formula  case  method  remark  O-H bond length, charge state 0 [Å]  harmonic O-H stretch frequency at charge 0 [cm^-1]  anharmonic O-H stretch wavenumber, charge state 0 [cm^-1]  harmonic O–D stretching frequency, charge state 0 [cm^-1]  anharmonic O–D stretching-mode wavenumber (q = 0) [cm^-1]
O dangling bond (backed by one Si) with added H near the interface of amorphous SiO2 on monolayer MoS2  depth in a-SiO2 = 1.1 Å, relative to interface 1  r²SCAN+rVV10  one site in one model; this method missed its lab check  0.973  3597  3370  2619  2499